Computed values

| Crystal | Symmetry | Case | Functional | Result |
|---|---|---|---|---|
| Ge2SeTe | R3m | (11-20) surface, 4.1 Å film | HSE06 | calculated energy band gap 1.41 eV |
| CrCoGe | P63/mmc, No. 194 | - | PBEsol | density of electronic states g(E) within roughly 0.4 eV on either side of the Fermi level 1.056 states/eV per atom; DOS spin polarization near EF 26.86 %; largest single-site spin moment (m_max) 1.644 μ_B |
| ZrF4 (001) surface | P21/c, No. 14 | 11.5 Å thick film | PBEsol | electron affinity (EA) 5.06 eV |
| Np4SO3 | Pm-3m, No. 221 | Ta incorporated on the Np sublattice (Ta_Np) (next to 4 O and 2 S), with 25% tantalum | PBEsol | net spin magnetisation per cell 10.69 μ_B; largest single-site spin moment (m_max) 3.102 μ_B |